First-principles data

| formula | system | theory | remark | result |
|---|---|---|---|---|
| H interstitial in the (211) twin boundary of MoSi2 with the C11b structure | 0.85 nm² per solute atom | RPBE | not checked against measurements | segregation energy from an interstitial site in bulk MoSi2 (negative if bound) (most stable site) -0.73 eV |
| interstitial C at the coincidence interface of tetragonal MoSi2(110) with TiN(001) | one solute atom per 1.06 nm², matched at 6:12 surface cells, rotated by 1.7°, TiN strained by 2.7% and -3.8% | DFT-PBEsol | not checked against measurements; an idealized interface, with no sites tried inside the TiN | segregation energy from an interstitial site in bulk MoSi2 (negative if bound) (most stable site) -3.20 eV |
| interstitial O at the coincidence interface of tetragonal MoSi2(110) with two sheets of graphene | most stable interstitial site, one solute atom per 0.71 nm², matched at 4:13 surface cells, rotated by 13.9°, graphene strained by 2.1% and 1.8% | r2SCAN+rVV10 | not checked against measurements; an idealized interface, with no sites tried inside the graphene | segregation energy from an interstitial site in bulk MoSi2 (negative if bound) -4.46 eV |
| interstitial C at the coincidence interface of tetragonal MoSi2(110) with Ti(0001) | 0.71 nm² of interface per solute atom, supercell with 4:9 surface cells, rotation angle 0.1°, in-plane strains in Ti of 2.8% and 2.5% | RPBE | not checked against measurements; an idealized interface, with no sites tried inside the Ti | segregation energy from an interstitial site in bulk MoSi2 (negative if bound) (most stable site) -4.81 eV |
| C_i at the tetragonal MoSi2(110)/Ta-terminated WC-type TaN(0001) coincidence-lattice interface | interfacial solute density of one atom per 0.71 nm², 4:9 surface cells in coincidence at 0.1°, TaN side strained by 2.8% and 2.5% | DFT-r2SCAN | not checked against measurements; an idealized interface, with no sites tried inside the TaN | segregation energy from an interstitial site in bulk MoSi2 (negative if bound) (most stable site) -4.23 eV |
| interstitial C at the coincidence interface of tetragonal MoSi2(110) with β-Si3N4(0001) | solute at the most stable interstitial site, one per 0.53 nm², 3:1 coincidence cell, 29.9° rotation, Si3N4 strained by 3.1% and 2.8% | DFT-r2SCAN | not checked against measurements; an idealized interface, with no sites tried inside the Si3N4 | segregation energy from an interstitial site in bulk MoSi2 (negative if bound) -4.98 eV |